thorium (Im-3m) was studied in DFT-r2SCAN, where its Re(ε) at 633 nm equals -20 and its imaginary part of the relative permittivity at 633 nm equals 26.
Within DFT-r2SCAN, Sc2HfAu3 (Cmmm) is found to have a Re(ε) at 633 nm of -3.0 and an imaginary part of the relative permittivity at 633 nm of 7.4.
Within DFT-r2SCAN, Sc3GaN (Pm-3m) is found to have a Re(ε) at 633 nm of 2.4 and an imaginary part of the relative permittivity at 633 nm of 26.
Hf3Ru2Cu (P4/mmm) was studied in DFT-r2SCAN, where its Re(ε) at 633 nm equals 1.4 and its imaginary part of the relative permittivity at 633 nm equals 20.
Within DFT-r2SCAN, MgCo3Si7 (R-3c) is found to have a Re(ε) at 633 nm of 18 and an imaginary part of the relative permittivity at 633 nm of 21.
SrZn2AlSn (I4mm) was studied in DFT-r2SCAN, where its Re(ε) at 633 nm equals 8.7 and its imaginary part of the relative permittivity at 633 nm equals 23.
La2IrIn (P4/mmm) was studied in DFT-r2SCAN, where its Re(ε) at 633 nm equals -4.9 and its imaginary part of the relative permittivity at 633 nm equals 15.
Within DFT-r2SCAN, La2Pd6B (P-3m1) is found to have a Re(ε) at 633 nm of 12 and an imaginary part of the relative permittivity at 633 nm of 15.
Fr2TlAuCl6 (Fm-3m) was studied in r2SCAN+rVV10, where its Re(ε) at 633 nm equals -1.5 and its imaginary part of the relative permittivity at 633 nm equals 4.3.
Within DFT-r2SCAN, Sc6Ir2Ga (Immm) is found to have a Re(ε) at 633 nm of -1.3 and an imaginary part of the relative permittivity at 633 nm of 18.
Within DFT-r2SCAN, SrZr3N4 (P6_3/mmc) is found to have a Re(ε) at 633 nm of -5.4 and an imaginary part of the relative permittivity at 633 nm of 1.9.
La5Al4Br4 (I4/mcm) was studied in r2SCAN+rVV10, where its Re(ε) at 633 nm equals 3.3 and its imaginary part of the relative permittivity at 633 nm equals 14.